cementite-type tricobalt carbide, -2.4% [100] uniaxial strain
functional: MACE-MPA-0 (machine-learned potential)
strain energy: 4.539 meV atom⁻¹
uniaxial stress (+ tensile, − compressive): -6.958 GPa

Ni3Ga4 (C2/m), [010], [100] shear strain component = +1.5%
functional: PET-OMat-S (machine-learned potential)
strain energy: 0.261 meV atom⁻¹
stress in shear: 0.353 GPa

sodium yttrium fluoride (R-3m), uniaxial strain ∥ [0001]: +1.5%, transverse dimensions constant
functional: PET-MAD-S 1.6 (machine-learned potential)
strain energy: 0.664 meV atom⁻¹
uniaxial stress (+ tensile, − compressive): 1.028 GPa

Re2MoO9 (P4/mmm), (110) biaxial strain, ε = +4.5%
functional: PET-OMat-S (machine-learned potential)
strain energy: 62.92 meV atom⁻¹
mean in-plane stress σ_∥ (positive = tensile): 13.12 GPa

Al2CS (R3m), +1% uniaxial strain along [1-100], other dimensions held
functional: DFT (PBEsol)
strain energy: 1.059 meV atom⁻¹
uniaxial stress (+ tensile, − compressive): 2.196 GPa

3C-silicon carbide (F-43m), [001], [110] shear strain component = +4.5%
functional: DFT (PBE)
strain energy: 15.96 meV atom⁻¹
stress in shear: 10.81 GPa

A7 antimony, +1.5% [0001] uniaxial strain
functional: DFT (PBE)
strain energy: 0.605 meV atom⁻¹
uniaxial stress (+ tensile, − compressive): 0.413 GPa

W2MoO9 (P-3m1), uniaxial strain ∥ [0001]: +1.6%, transverse dimensions constant
functional: CHGNet 0.3.0 (machine-learned potential)
strain energy: 2.985 meV atom⁻¹
uniaxial stress (+ tensile, − compressive): 4.147 GPa